First-principles data

Task: estimate the PBE+D3 result for the (010) surface of Cd4S3Se [Cm] (4.2 Å film).
Answer: surface energy per unit area 0.5 J/m^2

Q: What does DFT (LDA) give for the (001) face of rocksalt MgS (15.5 Å film) (remark: doubtful: it includes the strain energy of another functional's geometry)?
A: The surface energy per unit area is 0.7 J/m^2.